Computed values

Compound, System, Functional, Remark, Initial-state contribution to the Ga 1s binding energy shift from the average over Ga atoms in the defect-free film [eV], "ΔEB(Ga 1s, initial state) with respect to the same site in the defect-free cell [eV]"
low-density a-InGaZnO₄ model with ρ = 4.75 g·cm⁻³, "Ga atom (neighbours O at 1.79, 1.82, 1.82 and 1.92 Å; nearest metal Zn at 2.94 Å; 2.55 Å from the defect) at interstitial H (charge +1; as a hydroxyl; nearest metals Ga at 2.6 Å, In at 2.8 Å, Ga at 2.9 Å, Zn at 3.0 Å and Zn at 3.4 Å)", r2SCAN, "not checked against measurements; a learned potential made the glass; without the cell's charged background, about 0.2 eV higher per unit of positive charge; with the core hole its sign may differ", 0.48, 0.64
amorphous Ga₂O₃, "Ga atom (bonded to 4 O; 3.76 Å from the defect) at an O vacancy holding one H (charge +1; as H on metal; the missing O was bonded to 4 Ga; nearest metals Ga at 1.8 Å, Ga at 2.1 Å, Ga at 2.2 Å, Ga at 2.3 Å and Ga at 3.4 Å)", r2SCAN, "not checked against measurements; a learned potential made the glass; without the cell's charged background, about 0.2 eV higher per unit of positive charge; with the core hole its sign may differ", -0.23, 0.04